Computed values

With PET-OMAD-S (machine-learned potential), we obtain for HfN (P63/mmc) (remark: without LO-TO splitting) a highest optical phonon frequency at Γ of 634 1/cm.
Calculations on a two-dimensional (2D) nanosheet of Bi2 Ge1 Te4 (uniaxial strain of -1% parallel to the shortest primitive vector) with PBEsol yield a directionally averaged hole effective mass (harmonic mean) of 0.438 mₑ.
Calculations on As2 Ga3 P1 (Pmm2) (+3% biaxial strain parallel to (100)) with PET-OMat-S (machine-learned potential) yield a cell volume per atom of 23.9 Å³ per atom.
With SevenNet-l3i5 (machine-learned potential), we obtain for Al1 In3 N4 (P3m1) a G_VRH of 57.74 GPa, a modulus of elasticity (Hill average) of 152.2 GPa, a C11 of 220.7 GPa, a C12 of 107.2 GPa, a C13 of 86.82 GPa and a C33 of 248.3 GPa.
Calculations on SiGe (P63/mmc) with MS2 (remark: doubtful: it includes the strain energy of another functional's geometry) yield a formation energy of 0.47 eV/atom.
Calculations on pyrochlore Lu₂Ti₂O₇ with LDA (remark: doubtful: it includes the strain energy of another functional's geometry) yield a formation energy of -3.71 eV/atom.
Calculations on N3 Ta2 V1 (P6̄) with PET-OMAD-S (machine-learned potential) yield a formation energy of -1.22 eV/atom.
Calculations on O4 Si1 Sn1 (C2) (-1.5% biaxial strain parallel to (100)) with PBE yield an a of 9.212 Å, a b of 5.192 Å, a c of 9.040 Å, a D_calc of 3.241 g/cc, an average nearest-neighbor distance ⟨dNN⟩ of 1.767 Å and a minimum first-shell coordination distance d_min of O of 1.627 Å.